| formula | symmetry | system | method | result |
|---|---|---|---|---|
| Co5Pt6Ni | Immm | - | DFT-PBEsol | density of states within about 0.4 eV of the Fermi level 1.199 states/eV per atom; spin polarisation near the Fermi level -49.92 %; largest spin moment on one atom 1.878 μB |
| Hf₅C₃Sn₂ | C2/m | substitutional nitrogen impurity at the carbon site (site 2 of 2), 1/9 substitution | DFT-HSE06 | density of states within about 0.4 eV of the Fermi level 0.254 states/eV per atom |